HSE06 on r2SCAN geometries predicts that an O atom (bonded to 3 Ga and 1 Zn; 2.71 Å from the defect) at an O vacancy (charge +2; the missing O was bonded to 1 In, 1 Ga and 1 Zn; nearest metals Zn at 2.0 Å, In at 2.3 Å, Ga at 2.9 Å, Zn at 3.2 Å and Ga at 3.3 Å) in amorphous InGaZnO4 of low density (4.75 g/cm³) (remark: such values missed their lab check; a learned potential made the glass) has a C_Q(¹⁷O) of 1.91 MHz.
r²SCAN predicts that an O atom (bonded to 1 In and 2 Ga; 2.65 Å from the defect) at an O vacancy holding one H (charge +1; as H on metal; the missing O was bonded to 1 In, 2 Ga and 1 Zn; nearest metals Ga at 2.0 Å, Ga at 2.2 Å, Zn at 2.2 Å, In at 2.6 Å and Ga at 2.9 Å) in amorphous In-Ga-Zn-O (In:Ga:Zn = 2:3:1) (remark: such values missed their lab check; a learned potential made the glass; includes a lasting rearrangement of the glass) has a C_Q(¹⁷O) of 5.10 MHz and an EFG tensor asymmetry of 0.79.
r2SCAN with semicore states gives an O atom (bonded to 2 In and 1 Ga at 1.85 to 2.19 Å) in amorphous In-Ga-Zn-O (In:Ga:Zn = 4:1:1) (non-defective cell, melt-quench realization 2) (remark: such values missed their lab check; a learned potential made the glass) a C_Q(¹⁷O) of 4.50 MHz.
HSE06 on r2SCAN geometries gives an O atom (bonded to 1 Ga and 3 Zn; 3.46 Å from the defect) at interstitial H (charge -1; as H on metal; nearest metals Zn at 1.6 Å, Zn at 2.7 Å, Zn at 2.8 Å, Zn at 3.0 Å and Zn at 3.2 Å) in a-Ga-Zn-O (cation ratio Ga:Zn = 1:5) (remark: such values missed their lab check; a learned potential made the glass; usually not the lowest form at this charge; includes a lasting rearrangement of the glass) a C_Q(¹⁷O) of -3.40 MHz.